Computed values

Within rev-vdW-DF2//r2SCAN+rVV10, the reaction Ru(dmbd)(CO)3 → RuC9H10O3* (in which the surface's O-H bond parts; Ru(dmbd)(CO)3 = tricarbonyl(2,3-dimethylbutadiene)ruthenium) on OH-terminated monoclinic HfO2(-111) (2.3 terminal and 2.3 bridging OH nm⁻²) (lateral cell area: 1.31 nm²) (remark: not checked against measurements) is found to have a final-state energy with products adsorbed, relative to reactants at infinite separation of -0.66 eV.
The reaction Ru(EtCp)* + H2 → RuH* + EtCpH on Si(100)-(2×1), with one H on each dimer atom, carrying the product of Si-H* + Ru(EtCp)(dmpd) → Si-Ru(EtCp)* + Hdmpd (lateral cell area: 1.18 nm²) was studied in HSE06-D3(BJ)//r2SCAN+rVV10 (remark: not checked against measurements; other bonds change too; the reference surface relaxed to a lower form), where its final-state energy with products adsorbed, relative to reactants at infinite separation equals -1.06 eV, its reaction energy including product desorption, relative to the separated reactants equals 1.26 eV and its reaction energy for desorption of the gaseous product equals 2.32 eV.
Within r2SCAN+rVV10, the reaction C8H11O2Si* + H2 → C8H12O2Si + H* at a full inhibitor layer of trimethoxy(phenyl)silane (bound by SiPh(OMe)3 + H* → SiC8H11O2* + CH4O; 1.8 per nm²) on amorphous Al2O3 with 7.2 OH per nm² (1.11 nm² cell) (remark: this method missed its lab check on layers' densities and losses; one patch of a glass that a learned potential made; the slab has a lower form) is found to have a reaction energy including product desorption, relative to the separated reactants of 2.39 eV.
The reaction N-H* + MoOCl4 → N-MoOCl3* + HCl on AlN(0001) fully covered by NH2 and NH3 in a 3:1 ratio, one per top Al site (lateral cell area: 1.00 nm²) was studied in r2SCAN+rVV10 (remark: not checked against measurements; the polar slab has an unscreened field), where its annealed-surface reaction energy, separated reactants to separated products equals -0.97 eV.
The reaction C8H18O3P* + H2 → OctPO3H2 + H* at a full inhibitor layer of octylphosphonic acid (bound by OctPO3H2 → PC8H18O3* + ½ H2; 5.0 per nm²) on clean TiN(100) surface (lateral cell area: 1.78 nm²) was studied in RPBE//r2SCAN+rVV10 (remark: r2SCAN+rVV10 missed its lab check on layers' densities and losses), where its final-state energy with products adsorbed, relative to reactants at infinite separation equals 1.87 eV, its reaction energy including product desorption, relative to the separated reactants equals 0.35 eV and its reaction energy for desorption of the gaseous product equals -1.52 eV.
The reaction MoCl5 → MoCl5* (between the inhibitors) at a full inhibitor layer of butanethiol (bound by BuSH → C4H9S* + ½ H2; 5.6 per nm²), less one molecule per cell, on clean copper (110) surface (lateral cell area: 1.08 nm²) was studied in r2SCAN+rVV10 (remark: not checked against measurements; the inhibitors move aside, over an unknown barrier), where its final-state energy with products adsorbed, relative to reactants at infinite separation equals -3.19 eV.
The reaction C5H14NSi* → CH2* + C4H12NSi* at a full inhibitor layer of (dimethylamino)trimethylsilane (bound by SiMe3(NMe2) → SiC5H14N* + ½ H2; 2.0 per nm²) on clean rhodium (111) surface (lateral cell area: 0.99 nm²) was studied in optB88-vdW//r2SCAN+rVV10 (remark: r2SCAN+rVV10 missed its lab check on layers' densities and losses; its electronic state is in doubt; r2SCAN+rVV10's magnetism here may be an artefact; the products may lie far above their lowest places), where its heat of reaction at the DFT energy level (ΔE), to adsorbed products equals -0.25 eV.
The reaction O-H* + Ru(dmbd)(CO)3 → O-Ru(CO)3(dmbd·H)* (Ru(dmbd)(CO)3 = tricarbonyl(2,3-dimethylbutadiene)ruthenium) on amorphous Si2N2O with surface coverages of 1.7 nm⁻² for NH2, 3.4 nm⁻² for OH and 3.4 nm⁻² for NH (lateral cell area: 1.18 nm²) was studied in HSE06-D3(BJ)//r2SCAN+rVV10 (remark: not checked against measurements; its edge-sharing tetrahedra may be unusually reactive; one patch of a glass that a learned potential made; the slab has a lower form), where its ΔE_rxn (separated reactants → adsorbed products, surface annealed) equals -0.31 eV.
Within r2SCAN+rVV10, the reaction O-H* + Ru(tmm)(CO)3 → O-Ru(CO)3(tmm·H)* (Ru(tmm)(CO)3 = tricarbonyl(trimethylenemethane)ruthenium) at a full inhibitor layer of butylphosphonic acid (bound by BuPO3H2 → PC4H10O3* + H*; 2.8 per nm²) on wurtzite-structure (B4) CoO(0001) with 5.7 bridging OH per nm², standing in for the native oxide of cobalt (lateral cell area: 1.40 nm²) (remark: not checked against measurements; a product has no bond to the surface, and might desorb; a surface atom is drawn up, over an unknown barrier; other bonds change too) is found to have a final-state energy with products adsorbed, relative to reactants at infinite separation of -0.25 eV.
Within optB88-vdW//r2SCAN+rVV10, the reaction Ru(EtCp)2 → C14H17Ru* + H* (by C-H scission; Ru(EtCp)2 = bis(ethylcyclopentadienyl)ruthenium) at a full inhibitor layer of imidazole (bound by imidazole → C3H3N2* + ½ H2; 4.4 per nm²) on clean ruthenium (0001) surface (lateral cell area: 1.57 nm²) (remark: not checked against measurements; the inhibitors move aside, over an unknown barrier) is found to have a final-state energy with products adsorbed, relative to reactants at infinite separation of 0.66 eV.
Within rev-vdW-DF2//r2SCAN+rVV10, the reaction [C2H3O2]* + MoCl5 → Cl* + [C2H3O2]MoCl4* at a full inhibitor layer of acetic acid (bound by AcOH + OH* → C2H3O2* + H2O; 4.1 per nm²) on model native oxide of Mo: a-MoO3, 4.1 OH nm⁻² (lateral cell area: 1.46 nm²) (remark: not checked against measurements; a structure isn't fully relaxed; one patch of a glass that a learned potential made; the reference layer relaxed to a lower form) is found to have a final-state energy with products adsorbed, relative to reactants at infinite separation of -0.91 eV.
Within rev-vdW-DF2//r2SCAN+rVV10, the reaction Mo(PhEt)2 → Mo(PhEt)* + PhEt (Mo(PhEt)2 = bis(ethylbenzene)molybdenum) on OH-functionalized 4H-SiC(0001) with one group on each top-layer Si atom (lateral cell area: 0.98 nm²) (remark: not checked against measurements; on the hexagonally stacked one of this polytype's two terraces; the path was followed in a higher electronic state) is found to have a final-state energy with products adsorbed, relative to reactants at infinite separation of 0.59 eV and a reaction energy for desorption of the gaseous product of 0.61 eV.
Within rev-vdW-DF2//r2SCAN+rVV10, the reaction Ru(acac)2(CO)2 → Ru(acac)2(CO)* + CO (Ru(acac)2(CO)2 = bis(acetylacetonato)dicarbonylruthenium) on hydroxylated m-ZrO2(-111) surface (4.5 bridging OH/nm²) (lateral cell area: 1.33 nm²) (remark: not checked against measurements) is found to have a final-state energy with products adsorbed, relative to reactants at infinite separation of -0.33 eV, a reaction energy including product desorption, relative to the separated reactants of 0.19 eV, an annealed-surface reaction energy, separated reactants to separated products of -0.04 eV and a reaction energy for desorption of the gaseous product of 0.52 eV.
Within optB88-vdW//r2SCAN+rVV10, the reaction Hf(NO3)4 → HfN2O7* + NO2* + NO3* (in which further bonds part too) on distorted bare cubic TaN(100) surface (lateral cell area: 1.54 nm²) (remark: not checked against measurements; a structure isn't fully relaxed; its electronic state is in doubt; other bonds change too; the ideal slab's distortion is peculiar to this cell) is found to have a final-state energy with products adsorbed, relative to reactants at infinite separation of -13.57 eV.
Within optB88-vdW//r2SCAN+rVV10, the reaction [C6H5N]H* + Ru(EtCp)2 → [C6H5N]Ru(EtCp)* + EtCpH (Ru(EtCp)2 = bis(ethylcyclopentadienyl)ruthenium) at a full inhibitor layer of aniline (bound by aniline + OH* → C6H6N* + H2O; 4.3 per nm²), less one molecule per cell, on amorphous InGaZnO4 with 6.9 OH per nm² (1.16 nm² cell) (remark: not checked against measurements; one patch of a glass that a learned potential made; the slab has a lower form) is found to have a final-state energy with products adsorbed, relative to reactants at infinite separation of 1.91 eV and a reaction energy including product desorption, relative to the separated reactants of 2.33 eV.
Within r2SCAN+rVV10, the reaction Hf(NMe2)4 → C8H23HfN4* + H* (by C-H scission; Hf(NMe2)4 = tetrakis(dimethylamido)hafnium) at a full inhibitor layer of FC6H4NH2 (bound by FC6H4NH2 → C6H5NF* + ½ H2; 2.7 per nm²) on bare W(110) (1.48 nm² cell) (remark: not checked against measurements; a product has no bond to the surface, and might desorb; other bonds change too) is found to have a final-state energy with products adsorbed, relative to reactants at infinite separation of -3.02 eV.
Within HSE06-D3(BJ)//r2SCAN+rVV10, the reaction OMe* + MoOCl4 → MoOCl4(OMe)* (bound by one of its O in the place of that OMe) on (101) face of α-cristobalite (SiO2) bearing 4.9 OCH3 groups per square nanometer (lateral cell area: 1.63 nm²) (remark: not checked against measurements) is found to have a final-state energy with products adsorbed, relative to reactants at infinite separation of -0.42 eV.
The reaction O-H* + MoCl5 → O-MoCl4* + HCl at a full inhibitor layer of aniline (bound by aniline + OH* → C6H6N* + H2O; 3.3 per nm²), less one molecule per cell, on hydroxylated (0001) surface of hexagonal La2O3 with 10.0 OH groups per nm² (lateral cell area: 1.20 nm²) was studied in r2SCAN+rVV10 (remark: not checked against measurements; other bonds change too; the slab has a lower form; the surface has many forms, and lower ones may exist), where its reaction energy including product desorption, relative to the separated reactants equals -1.94 eV.
The reaction MoF6 → MoF5* + F* on bare CoSi2(111), ending in a Si-Co-Si trilayer (1.10 nm² cell) was studied in r2SCAN+rVV10 (remark: not checked against measurements; a structure isn't fully relaxed; other bonds change too), where its final-state energy with products adsorbed, relative to reactants at infinite separation equals -3.22 eV.
Within r2SCAN+rVV10, the reaction [C4H9S]* + Hf(NMe2)4 → NMe2* + [C4H9S]Hf(NMe2)3 (Hf(NMe2)4 = tetrakis(dimethylamido)hafnium) at a full inhibitor layer of butanethiol (bound by BuSH → C4H9S* + H*; 2.5 per nm²), less one molecule per cell, on clean TiC(100) surface (lateral cell area: 1.21 nm²) (remark: not checked against measurements) is found to have a final-state energy with products adsorbed, relative to reactants at infinite separation of -0.87 eV.
Within r2SCAN+rVV10, the reaction O-H* + MoCl5 → O-MoCl4* + HCl at a full inhibitor layer of (dimethylamino)trimethylsilane (bound by SiMe3(NMe2) + H* → SiC3H9* + C2H7N; 2.3 per nm²) on rutile SnO2(110) with 4.7 nm⁻² terminal OH and 4.7 nm⁻² bridging OH (lateral cell area: 1.29 nm²) (remark: not checked against measurements; sensitive to the slab's thickness) is found to have a reaction energy including product desorption, relative to the separated reactants of 1.33 eV.
Within RPBE//r2SCAN+rVV10, the reaction Mo(NtBu)2(NMe2)2 → Mo(NtBu)2(NMe2)* + NMe2* (Mo(NtBu)2(NMe2)2 = bis(tert-butylimido)bis(dimethylamido)molybdenum) on disordered RuO2 on Ru(0001) with an OH density of 3.8 nm⁻² (ruthenium native-oxide model) (lateral cell area: 1.57 nm²) (remark: not checked against measurements; a structure isn't fully relaxed; its electronic state is in doubt; one patch of a glass that a learned potential made) is found to have a ΔE_rxn (separated reactants → adsorbed products, surface annealed) of 1.33 eV.
Within rev-vdW-DF2//r2SCAN+rVV10, the reaction MoCl5 → MoCl4* + Cl* at a full inhibitor layer of (dimethylamino)dimethyl(octyl)silane (bound by SiMe2(nOct)(NMe2) → SiC12H28N* + ½ H2; 2.6 per nm²) on clean molybdenum (110) surface (lateral cell area: 1.54 nm²) (remark: not checked against measurements; a product has no bond to the surface, and might desorb) is found to have a final-state energy with products adsorbed, relative to reactants at infinite separation of -2.36 eV.
The reaction O-H* + MoCl5 → O-MoCl4* + HCl at a full inhibitor layer of acetic acid (bound by AcOH + OH* → C2H3O2* + H2O; 3.4 per nm²) on amorphous WO3 slab with a surface OH density of 4.1 per nm², modeling the native oxide on tungsten (lateral cell area: 1.46 nm²) was studied in HSE06-D3(BJ)//r2SCAN+rVV10 (remark: not checked against measurements; a product has no bond to the surface, and might desorb; a surface atom is drawn up, over an unknown barrier; its electronic state is in doubt; may be too low, as electrons probably enter the slab's coarsely sampled conduction band; one patch of a glass that a learned potential made), where its final-state energy with products adsorbed, relative to reactants at infinite separation equals -0.57 eV and its reaction energy including product desorption, relative to the separated reactants equals -0.20 eV.